First-principles data

We ran rev-vdW-DF2 on an ordered monolayer of the carboxylic acid C11H5F17O2 (R-COOH → RCOO* + ½ H2, R = 1H,1H,2H,2H-perfluorodecyl) on Cu(110) (clean surface) (grafting density 3.19 molecules/nm², 2 per simulation cell) (remark: this kind of calculation missed its lab check) and found that its monolayer height, measured from the uncoated surface's highest atom to the molecules' highest atom with H omitted is 13.9 Å.
When an ordered monolayer of the amine C8H19N (R-NH2 → RNH2*, R = octyl) on Al(111) (clean surface) (grafting density 4.84 molecules/nm², 1 per simulation cell) is calculated with rev-vdW-DF2 (remark: this kind of calculation missed its lab check), the monolayer height, measured from the uncoated surface's highest atom to the molecules' highest atom with H omitted is 11.1 Å.
When an ordered monolayer of the alcohol C12H26O (R-OH → RO* + ½ H2, R = dodecyl) on bare Co(0001) (4.76 molecules per nm², 1 per cell) is calculated with rev-vdW-DF2 (remark: this kind of calculation missed its lab check), the monolayer height, measured from the uncoated surface's highest atom to the molecules' highest atom with H omitted is 13.8 Å.
When an ordered monolayer of the carboxylic acid C7H5F9O2 (R-COOH → RCOO* + ½ H2, R = 1H,1H,2H,2H-perfluorohexyl) on bare Pt(111) (2.5 molecules per nm², 1 per cell) is calculated with rev-vdW-DF2 (remark: this kind of calculation missed its lab check), the monolayer height, measured from the uncoated surface's highest atom to the molecules' highest atom with H omitted is 7.6 Å.
When an ordered monolayer of the alkyne C10H18 (R-C≡CH → RCC* + ½ H2, R = octyl) on Rh(111) (clean surface) (grafting density 4.6 molecules/nm², 2 per simulation cell) is calculated with rev-vdW-DF2 (remark: this kind of calculation missed its lab check), the monolayer height, measured from the uncoated surface's highest atom to the molecules' highest atom with H omitted is 10.2 Å.
We ran rev-vdW-DF2 on an ordered monolayer of the sulfonic acid C4H10O3S (R-SO3H → RSO3* + ½ H2, R = butyl) on Ag(111) (clean surface) (grafting density 3.97 molecules/nm², 2 per simulation cell) (remark: this kind of calculation missed its lab check) and found that its monolayer height, measured from the uncoated surface's highest atom to the molecules' highest atom with H omitted is 6.8 Å.
We ran rev-vdW-DF2 on an ordered monolayer of the alkyne C14H26 (Ge-H* + R-C≡CH → Ge-CH=CHR*, R = dodecyl) on H–Ge(111) (one H on each surface Ge) (grafting density 4.81 molecules/nm², 2 per simulation cell) (remark: this kind of calculation missed its lab check) and found that its monolayer height, measured from the uncoated surface's highest atom to the molecules' highest atom with H omitted is 15.4 Å.
When an ordered monolayer of the thiol C6HF5S (R-SH → RS* + H*, R = pentafluorophenyl, H* on a surface anion) on unmodified GaN (10-10) surface (grafting density 4.06 molecules/nm², 2 per simulation cell) is calculated with rev-vdW-DF2 (remark: this kind of calculation missed its lab check), the monolayer height, measured from the uncoated surface's highest atom to the molecules' highest atom with H omitted is 7.2 Å.
We ran rev-vdW-DF2 on an ordered monolayer of the alcohol C4H10O (R-OH → RO* + ½ H2, R = butyl) on Mo(110) (clean surface) (grafting density 3.58 molecules/nm², 1 per simulation cell) (remark: this kind of calculation missed its lab check) and found that its monolayer height, measured from the uncoated surface's highest atom to the molecules' highest atom with H omitted is 4.9 Å.
We ran rev-vdW-DF2 on an ordered monolayer of the phosphonic acid C7H9O3P (R-PO(OH)2 → RPO3H* + ½ H2, R = benzyl) on unmodified RuAl (110) surface (grafting density 3.19 molecules/nm², 2 per simulation cell) (remark: this kind of calculation missed its lab check; r2SCAN+rVV10's magnetism here may be an artefact) and found that its monolayer height, measured from the uncoated surface's highest atom to the molecules' highest atom with H omitted is 6.7 Å.
We ran rev-vdW-DF2 on an ordered monolayer of the phosphonic acid C8H19O3P (R-PO(OH)2 → RPO3H* + ½ H2, R = octyl) on bare CoSi2(111), ending in a Si-Co-Si trilayer (grafting density 4.1 molecules/nm², 2 per simulation cell) (remark: this kind of calculation missed its lab check; a packing that reacted further is lower, so the layer may not last; a proton has passed between the heads, so the equation gives their average form; includes a rearrangement of the surface) and found that its monolayer height, measured from the uncoated surface's highest atom to the molecules' highest atom with H omitted is 10.2 Å.
We ran rev-vdW-DF2 on an ordered monolayer of the carboxylic acid C3H6O2 (R-COOH → RCOO* + H*, R = ethyl, H* on a surface anion) on unmodified AlN (10-10) surface (grafting density 4.32 molecules/nm², 2 per simulation cell) (remark: this kind of calculation missed its lab check) and found that its monolayer height, measured from the uncoated surface's highest atom to the molecules' highest atom with H omitted is 4.3 Å.